DFT results

water-solvated [PbF$_2$(H$_2$O)] complex, trigonal-pyramidal coordination, total spin 0 by ωB97M-V/SMD//B3LYP-D4 with 12 explicit outer waters => total intrinsic atomic orbital (IAO) charge on the outer waters -0.05 e
gas-phase reaction Mo2O4Cl4 → 2 MoO2Cl2 by PBE0-D3(BJ) (remark: not checked against measurements) => dissociation enthalpy ΔH$_{diss}$ at 298 K 23.9 kJ mol⁻¹, entropy change of the reaction at 298 K and 1 bar 167 J/(mol K)
the aqueous oxidation of the Si-H bond of SiH(GeH3)F-H (a cluster model of SiGe) by H2O2, 3 further explicit waters, etchant at 1 mol/L, multistep oxidation by LC-ωPBE-D3(BJ)/SMD//B3LYP-D4 (remark: this method missed its lab check) => ΔG$_{RC}$ relative to isolated reactants (T = 25 °C) 24.2 kJ mol⁻¹, Gibbs free energy of the intermediate (adduct) relative to the separated reactants at 25 °C 38.5 kJ mol⁻¹, ΔG(isolated reactants → TS2) at 25 °C (H-O forms while Si-H and O-O break in TS2) 123.2 kJ mol⁻¹, Gibbs energy ΔG of the post-reactive complex relative to the reactants at infinite separation (25 °C) -426.3 kJ mol⁻¹
tetragonal (P42/nmc) HfO$_2$ co-doped with 6.25 at.% Al and 6.25 at.% Nb (cation basis), epitaxially strained to the (001) plane of the polar phase at -2% biaxial strain, in its own lowest-energy orientation, single Hf$_{28}$Al$_2$Nb$_2$O$_{64}$ SQS by r²SCAN+rVV10 (remark: the tetragonal cell is distorted, and is tetragonal only on average) => mean atomic charge of Al from Bader analysis 2.59 e, mean atomic charge of Hf from Bader analysis 2.72 e, mean atomic charge of Nb from Bader analysis 2.88 e, mean atomic charge of O from Bader analysis -1.36 e